Simulation summary

BaCdPF in R$\bar{3}$m, #166 by AFQMC on cohesion (with the RPA's size correction) → AFQMC atomization energy per atom 3.80 eV per atom, relative correlation contribution to the cohesive energy 36 %
MgZnO2 in Pmc21 by AFQMC on cohesion (with the RPA's size correction) → AFQMC atomization energy per atom 4.44 eV per atom, relative correlation contribution to the cohesive energy 34 %
RaTe$_{3}$ in P4bm, #100 by AFQMC on cohesion (with the RPA's size correction) → AFQMC atomization energy per atom 3.16 eV per atom, relative correlation contribution to the cohesive energy 59 %
yttrium cyanamide in C2/m, #12 by AFQMC on cohesion (with the RPA's size correction) → AFQMC atomization energy per atom 6.37 eV per atom, relative correlation contribution to the cohesive energy 36 %